{"formula": "H-transfer step from adsorbed COH to the Rh(211) surface, COH* → CO* + H*", "xc": "RPBE//rev-vdW-DF2", "remark": "not checked against measurements", "ΔE of reaction with adsorbates at infinite separation [eV]": -0.97}
{"formula": "(101) surface of α-cristobalite SiO2 with a single-silanol density of 4.9 nm⁻²", "case": "etch step (*O)3Zr(OH) + HF(g) → (*O)3ZrF + H2O(g) (HF replacing OH; Zr in place of the reacting Si atom), in-plane cell area of 1.63 nm²", "xc": "HSE06-D3(BJ)//r2SCAN+rVV10 with a ωB97M-V cluster correction", "remark": "not checked against measurements", "ΣE(isolated products) − ΣE(isolated reactants) [eV]": -0.53, "reaction energy before product desorption (relative to isolated reactants) [eV]": -1.21, "desorption energy E_des of the volatile product [eV]": 0.68}
{"formula": "amorphous Si3N4 with surface densities of 4.3 NH2 and 4.3 NH per nm²", "case": "reaction [C4H10N]H* + Hf(NMe2)4 → [C4H10N]Hf(NMe2)3* + HNMe2 (Hf(NMe2)4 = tetrakis(dimethylamido)hafnium) at a full inhibitor layer of butylamine (bound by BuNH2 → C4H11N*; 1.7 per nm²), supercell area of 1.16 nm²", "xc": "ωB97M-V//r2SCAN+rVV10", "remark": "not checked against measurements; its edge-sharing tetrahedra may be unusually reactive; one patch of a glass that a learned potential made; other bonds change too; the slab has a lower form", "energy of the adsorbed products relative to the separated reactants [eV]": -1.60, "ΔEr for non-interacting reactants going to non-interacting products [eV]": -1.19}
{"formula": "the reaction BCl2* → BCl* + Cl* on Ru(0001)", "xc": "r2SCAN+rVV10//rev-vdW-DF2", "remark": "not checked against measurements", "ΔE of reaction with adsorbates at infinite separation [eV]": -1.08}
{"formula": "BH3(a) → BH2(a) + H(a) on the Mo(110) surface with a preadsorbed boron density of 23.2 atoms/nm²", "case": "A = 1.12 nm²", "xc": "RPBE//rev-vdW-DF2", "remark": "not checked against measurements; an adsorbed state may be short-lived", "ΔE of reaction with adsorbates at infinite separation [eV]": -0.36}
{"formula": "the reaction CoCp2* + H* → Co(Cp)* + CpH* on Al/Co-terminated CoAl(110)", "xc": "r2SCAN+rVV10//rev-vdW-DF2", "remark": "this method puts whole depositions too far uphill; the program warned about an electronic state; the energy of spin polarization is rev-vdW-DF2's; the slab's lower magnetic state isn't used", "ΔE of reaction with adsorbates at infinite separation [eV]": -1.37}
{"formula": "the reaction CH2C(O)CHC(CH2)O* + O* → CH2C(O)CHC(CH)O* + OH* on Co(0001)", "xc": "RPBE//rev-vdW-DF2", "remark": "not checked against measurements", "ΔE of reaction with adsorbates at infinite separation [eV]": 0.56}
{"formula": "TiN(111), with a full layer of NH in the places of the next N", "case": "reaction N-H* + Hf(NMe2)4 → N-Hf(NMe2)3* + HNMe2 (Hf(NMe2)4 = tetrakis(dimethylamido)hafnium), 0.93 nm² cell", "xc": "rev-vdW-DF2//r2SCAN+rVV10", "remark": "not checked against measurements; includes a surface proton's move", "ΔEr for non-interacting reactants going to non-interacting products [eV]": -0.67}
{"formula": "the reaction Ru(chd)(CO)3* → Ru(CO)3* + chd* on Ru/Si-terminated CsCl-type RuSi(110)", "case": "chd: 1,3-cyclohexadiene", "xc": "r2SCAN+rVV10//rev-vdW-DF2", "remark": "this method puts whole depositions too far uphill", "ΔE of reaction with adsorbates at infinite separation [eV]": -2.16}
{"formula": "surface reaction SiF3* → SiF2* + F* on the Si-terminated PtSi(011) surface (axes b < a < c)", "xc": "r2SCAN+rVV10//rev-vdW-DF2", "remark": "not checked against measurements", "ΔE of reaction with adsorbates at infinite separation [eV]": -0.11}
{"formula": "adsorbate-free GaSb(110)", "case": "reaction Si (adatom) + Ga (top layer) → Si (top layer) + Ga (adatom) (an adatom's exchange into the top layer), surface supercell of 1.58 nm²", "xc": "r2SCAN+rVV10", "remark": "not checked against measurements", "reaction energy ΔE [eV]": -0.68}
{"formula": "Ir(111) with 1.0 F per nm² on its terrace", "case": "etch step *IrF5 + *F → IrF6(g) (the Ir is an adatom, and takes F from the terrace), 1.02 nm² cell", "xc": "RPBE//r2SCAN+rVV10", "remark": "not checked against measurements", "ΔE_reaction (product adsorbed, most stable form found) [eV]": 0.03}